[DFT (r2SCAN)] Ag₄Au₂Pt [No. 65]: formation energy from the elements = -0.02 eV atom⁻¹
[DFT-LDA] uranium difluoride dioxide [No. 166]: formation energy from the elements = -3.41 eV atom⁻¹; vs experimental value: formation enthalpy -1653.5 kJ/mol (single crystal, 298.15 K, solution calorimetry)
[DFT (r2SCAN)] Bi₆CaSr [No. 65], Cmmm atomic arrangement (remark: doubtful: it includes the strain energy of another functional's geometry): formation energy from the elements = -0.43 eV atom⁻¹
[DFT (PBEsol)] Ba3Pb5O8 [I4mm]: formation energy from the elements = -1.69 eV atom⁻¹